{"compound": "AgCu10La", "space_group": "Pmmm, no. 47", "method": "DFT-r2SCAN", "reflectance at a wavelength of 450 nm [%]": 53, "reflectance at a wavelength of 550 nm [%]": 59, "reflectance at a wavelength of 633 nm [%]": 65, "reflectance at a wavelength of 650 nm [%]": 66}
{"compound": "Al11PdY", "space_group": "C2/m, no. 12", "method": "DFT-r2SCAN", "minimum Al–Al interatomic distance [Å]": 2.59, "closest Pd–Al contact distance [Å]": 2.59, "closest Y–Al contact distance [Å]": 3.27}
{"compound": "Ca3ZnIn3Ge2", "space_group": "P-62m", "method": "DFT-r2SCAN", "number of electrons in occupied 3d states per Zn atom": 10, "DOS-weighted average of E − E_F over occupied Zn 3d states [eV]": -7.77, "number of electrons in occupied 5s states per In atom": 1.3, "DOS-weighted average of E − E_F over occupied In 5s states [eV]": -5.80, "number of electrons in occupied 5p states per In atom": 2.5, "DOS-weighted average of E − E_F over occupied In 5p states [eV]": -3.20}
{"compound": "Cl6MoNa", "space_group": "P4_2/m, no. 84", "method": "r2SCAN+U+rVV10", "formation energy [eV atom⁻¹]": -1.2}
{"compound": "Ca7Sr6", "space_group": "R-3m, no. 166", "method": "DFT-r2SCAN", "mean atoms-in-molecules (AIM) charge on Sr [e]": 0.72}
{"compound": "Mn2Zn6Ge", "space_group": "C2/m", "method": "DFT-r2SCAN", "closest Mn–Ge contact distance [Å]": 2.61, "minimum Zn–Zn interatomic distance [Å]": 2.62}
{"compound": "Ag2Ge4Y3", "space_group": "C2/m, no. 12", "method": "DFT-r2SCAN", "ε″ (interband, 0.5 eV)": 34, "ε″ (interband, 0.75 eV)": 26, "ε″ (interband, 1 eV)": 27, "ε″ (interband, 1.25 eV)": 26, "ε″ (interband, 1.5 eV)": 19, "ε″ (interband, 2 eV)": 20}
{"compound": "SbSnV", "space_group": "Fmmm, no. 69", "method": "DFT-r2SCAN", "antimony electric field gradient (V_zz) [×10²¹ V/m²]": 13.5, "asymmetry parameter of the electric field gradient at Sb": 0.96, "Sb NQCC (absolute value) [MHz]": 177, "max. NQR freq. (Sb) [MHz]": 47.2}